Formula	Symmetry	Case	Functional	Result
trigonal NbWSSe3	P3m1, no. 156	+1.6% (0001) biaxial strain, out-of-plane dimension fixed	HSEsol	average DOS within approximately ±0.2 eV of the Fermi level 0.414 states/eV per atom
WRuAl2	Cmcm	-	PET-MAD-S 1.6 (machine-learned potential)	shear modulus (VRH average) 38.32 GPa; Hill-averaged Young's modulus 107.5 GPa; Hill-averaged Poisson ratio 0.402; longitudinal sound velocity vl (polycrystalline) 4.913 km/s; isotropic aggregate VS 1.985 km/s; Debye temperature (elastic) 274.7 K
orthorhombic Cs2KNaOI2	Immm, no. 71	-1.2% (001) biaxial strain	r2SCAN	V/N 37.3 Å³/atom
CaCAs2	R-3m	-	PBEsol	mh* (harmonic average over directions) 0.172 m_0; C11 30.88 GPa; C12 24.67 GPa; C13 27.04 GPa; C33 61.99 GPa